{"compound": "amorphous Al2O3 slab bearing 7.2 F atoms per nm² of surface", "system": "band of the antisymmetric Al-F stretch of F bonded to two Al (one mode per cell), A_cell = 1.1 nm²", "method": "rev-vdW-DF2", "remark": "not checked against measurements; one small patch, and a learned potential made the glass; less sure, as it couples to atoms that were held", "infrared intensity (per cell, field normal to the surface) [km/mol]": 1.6}